## orthorhombic CuMnTiS4 [#74]
time-dependent r2SCAN results
main peak position of the TDDFT energy-loss function: 21.4 eV

## hexagonal PuIr3B2 [#191]
time-dependent r2SCAN results
main peak position of the TDDFT energy-loss function: 32.0 eV

## Cu2ZnSiS4 [Pmn21]
time-dependent LDA results
main peak position of the TDDFT energy-loss function: 19.4 eV

## monoclinic Sr3RuO6 [#14]
time-dependent LDA results
main peak position of the TDDFT energy-loss function: 31.9 eV

## monoclinic K3NaRu2O8 [#15]
time-dependent r2SCAN results
main peak position of the TDDFT energy-loss function: 30.1 eV

## tetragonal ScB4 [#127]
time-dependent r2SCAN results
main peak position of the TDDFT energy-loss function: 21.5 eV

## orthorhombic Li2FeSiS4 [#31]
time-dependent r2SCAN results
main peak position of the TDDFT energy-loss function: 18.9 eV

## triclinic MnTaO4 [#2]
time-dependent r2SCAN results
main peak position of the TDDFT energy-loss function: 25.8 eV

## Gd2SiO5 [P21/c]
time-dependent r2SCAN results
main peak position of the TDDFT energy-loss function: 35.3 eV

## tetragonal Ru2Si3
time-dependent r2SCAN results
main peak position of the TDDFT energy-loss function: 22.1 eV

## monoclinic MnTiSe4 [#10]
time-dependent r2SCAN results
main peak position of the TDDFT energy-loss function: 19.9 eV

## zinc-blende BP
time-dependent r2SCAN results
main peak position of the TDDFT energy-loss function: 22.4 eV